r²SCAN on r²SCAN+rVV10 geometries run on pristine Ta(110), surface Ta atom (bonded to 10 Ta, and to C and O of the adsorbate; 0.1 Å above the adsorbate-free surface's top heavy atom; one of 3 alike) beside reacted CO2 (split into CO (on Ta) and O (on Ta)), 0.81 nm⁻² coverage (remark: other products may be lower) finished: ground-state q_Bader(Ta) = 0.32 e, net Bader charge of the core-ionized tantalum atom, core-hole charge included = -0.37 e, highest minus lowest initial-state Ta 4f7/2 core-level shift (CLS) among like atoms = 0.16 eV